First-principles data

We ran PBEsol+D3(BJ) on a neutral As-site vacancy (V_As) in Al2PAs (R3m) (under +4.5% of biaxial strain in the (0001) plane ({111} on the underlying cubic axes), 28-atom cell, from the pure elements) (remark: doubtful: it includes the strain energy of another functional's geometry) and found that its formation energy is 4.44 eV.